cubic ordered ZnSe0.25S0.75 [P-43m], chlorine interstitial defect (Cl_i), alloy with an ordered atomic arrangement
functional: r2SCAN
remark: the guest may have taken a host atom's site
closest chlorine–zinc distance, charge state +1: 2.37 Å